Calculated properties

crystal	symmetry	theory	computed energy band gap [eV]
cubic Ba₄O₃	P-43m	DFT-HSE06	0.5